{"formula": "triclinic SnCu4GeS6", "sg": "P1, #1", "case": "1/1 superlattice", "xc": "PBEsol", "mean Ge–neighbor distance (4 nearest neighbors) [angstrom]": 2.294}
{"formula": "SiGe", "sg": "P21", "case": "4 + 4 superlattice", "xc": "HSE06", "mean Ge–neighbor distance (4 nearest neighbors) [angstrom]": 2.460, "mean Si–neighbor distance (4 nearest neighbors) [angstrom]": 2.397}
{"formula": "Ba2Ag4Zn2SiGe", "sg": "Pmn21", "case": "2 + 2 superlattice", "xc": "r2SCAN", "mean Ge–neighbor distance (4 nearest neighbors) [angstrom]": 2.720}